DFT results

With HSE06+D3(BJ), we obtain for SrRuAs in P4/nmm, tetragonal an elastic constant C33 of 20.48 GPa, an elastic constant C44 of 32.73 GPa, a Poisson's ratio (Hill average) of 0.145, a longitudinal speed of sound in a polycrystal of 3.738 km/s, a transverse speed of sound in a polycrystal of 2.409 km/s and an elastic Debye temperature of 279.0 K. Calculations on BeAg2PbS4 in I-42m, tetragonal with r2SCAN yield an elastic constant C33 of 89.18 GPa, an elastic constant C44 of 24.71 GPa, a Poisson's ratio (Hill average) of 0.366, a longitudinal speed of sound in a polycrystal of 4.056 km/s, a transverse speed of sound in a polycrystal of 1.865 km/s and an elastic Debye temperature of 223.8 K. Calculations on Ge3SeTe2 in P3m1 with PBEsol yield an elastic constant C33 of 54.92 GPa, an elastic constant C44 of 40.21 GPa, a Poisson's ratio (Hill average) of 0.210, a longitudinal speed of sound in a polycrystal of 3.795 km/s, a transverse speed of sound in a polycrystal of 2.299 km/s and an elastic Debye temperature of 260.0 K. With PBEsol, we obtain for Ba2InO4 in I4/mmm an elastic constant C33 of 172.5 GPa, an elastic constant C44 of 39.20 GPa, a Poisson's ratio (Hill average) of 0.300, a longitudinal speed of sound in a polycrystal of 4.848 km/s, a transverse speed of sound in a polycrystal of 2.593 km/s and an elastic Debye temperature of 338.2 K. Calculations on ordered AgAl0.5Ga0.5O2 in R-3m, rhombohedral with PBEsol yield an elastic constant C33 of 467.3 GPa, an elastic constant C44 of 18.17 GPa and a Poisson's ratio (Hill average) of 0.346. With PBEsol, we obtain for rubidium hexafluoridobromate(V) (RbBrF6) in R-3m, rhombohedral an elastic constant C33 of 25.39 GPa, an elastic constant C44 of 2.56 GPa, a Poisson's ratio (Hill average) of 0.349, a longitudinal speed of sound in a polycrystal of 2.379 km/s, a transverse speed of sound in a polycrystal of 1.146 km/s and an elastic Debye temperature of 148.3 K. With PBEsol, we obtain for SrTlO6Br in P312, trigonal (in the unit cell of SrTlO6I) an elastic constant C33 of 72.72 GPa, an elastic constant C44 of 24.08 GPa, a Poisson's ratio (Hill average) of 0.301, a longitudinal speed of sound in a polycrystal of 4.254 km/s, a transverse speed of sound in a polycrystal of 2.270 km/s and an elastic Debye temperature of 304.2 K. With r2SCAN, we obtain for CoSnH6 in R-3, rhombohedral an elastic constant C33 of 130.0 GPa, an elastic constant C44 of 31.08 GPa, a Poisson's ratio (Hill average) of 0.178, a longitudinal speed of sound in a polycrystal of 4.308 km/s, a transverse speed of sound in a polycrystal of 2.696 km/s and an elastic Debye temperature of 438.9 K. With HSE06, we obtain for TlHBr2 in I4/mcm an elastic constant C33 of 15.69 GPa, an elastic constant C44 of 4.71 GPa, a Poisson's ratio (Hill average) of 0.310, a longitudinal speed of sound in a polycrystal of 2.032 km/s, a transverse speed of sound in a polycrystal of 1.066 km/s and an elastic Debye temperature of 115.0 K. Calculations on NiCr2TiO6 in R3, rhombohedral with r2SCAN yield an elastic constant C33 of 328.9 GPa, an elastic constant C44 of 115.3 GPa, a largest spin moment on one atom of 2.590 μB, a Poisson's ratio (Hill average) of 0.297, a longitudinal speed of sound in a polycrystal of 8.364 km/s and a transverse speed of sound in a polycrystal of 4.494 km/s. Calculations on YRhH6 in R-3m, rhombohedral with PBEsol yield an elastic constant C33 of 130.0 GPa, an elastic constant C44 of 42.86 GPa, a Poisson's ratio (Hill average) of 0.248, a longitudinal speed of sound in a polycrystal of 5.396 km/s, a transverse speed of sound in a polycrystal of 3.124 km/s and an elastic Debye temperature of 519.2 K. With r2SCAN, we obtain for Sc4Ni3In in R-3m an elastic constant C33 of 171.5 GPa, an elastic constant C44 of 40.02 GPa, a Poisson's ratio (Hill average) of 0.327, a longitudinal speed of sound in a polycrystal of 5.253 km/s, a transverse speed of sound in a polycrystal of 2.665 km/s and an elastic Debye temperature of 344.1 K. With LDA, we obtain for CdSb2 in I4122 an elastic constant C33 of 69.59 GPa, an elastic constant C44 of 26.85 GPa and a Poisson's ratio (Hill average) of 0.335. With HSE06, we obtain for La4Tl2O in I4/mmm, tetragonal an elastic constant C33 of 86.30 GPa, an elastic constant C44 of 22.93 GPa, a Poisson's ratio (Hill average) of 0.278, a longitudinal speed of sound in a polycrystal of 3.588 km/s, a transverse speed of sound in a polycrystal of 1.988 km/s and an elastic Debye temperature of 212.1 K. Calculations on AlPSiS in P3m1, trigonal with HSE06+D3 yield an elastic constant C33 of 24.55 GPa, an elastic constant C44 of 4.18 GPa and a Poisson's ratio (Hill average) of 0.253. Calculations on KNiO6I in P312, trigonal with LDA+U yield an elastic constant C33 of 65.64 GPa, an elastic constant C44 of 22.36 GPa, a Poisson's ratio (Hill average) of 0.299, a longitudinal speed of sound in a polycrystal of 5.124 km/s, a transverse speed of sound in a polycrystal of 2.743 km/s and an elastic Debye temperature of 379.8 K.